Calculated properties

FeCoMnNi [P4mm], (110) face, thickness t = 8.2 Å by PBE -> net magnetization 2.20 μ_B/atom